crystal	symmetry	case	functional	remark	result	measured
monoclinic AlGaO₃	C2/m	(100)-oriented surface, 20.9 Å thin film	HSE06@PBE	-	VBM depth below vacuum 8.13 eV	-
2H-tungsten ditelluride	-	-	rev-vdW-DF2	-	lattice parameter along the a axis 3.536 angstrom; unit-cell edge length c 14.12 angstrom; mass density 9.535 g cm⁻³; average nearest-neighbour interatomic distance 2.737 angstrom; mean layer spacing 7.062 angstrom	WTe2 (Pmn21): density 9.43 g/cm³
CoNiCu	Imm2	(010) surface, 5.3 Å film	EAM (force field)	-	surface energy per unit area 1.82 J/m^2	-
ZrAgGe	I4/mmm	(001) surface, 21.5 Å film	GGA-PBE	doubtful: it includes the strain energy of another functional's geometry	surface energy per unit area 1.41 J/m^2	-
orthorhombic HfSn₃O₈ (hafnium tin oxide)	C222	neutral Hf self-interstitial, 36-atom supercell, elemental reference states	PET-OMat-S+D3(BJ) (machine-learned potential)	-	E_f -0.06 eV	-
hexagonal NbW₃Se₈ (niobium tungsten selenide)	P6̄m2	neutral vacant W site (site 2 of 2), 36-atom supercell, elemental reference states	r²SCAN	doubtful: it includes the strain energy of another functional's geometry	E_f 5.03 eV	-
cubic Cd₄OS₃	Pm3̄m	-	LDA	-	formation energy from the elements -0.77 eV/atom	-
monoclinic YScAl₃N₅ (yttrium scandium aluminum nitride)	Cm	-	SevenNet-0 (machine-learned potential)	-	formation energy from the elements -1.31 eV/atom	-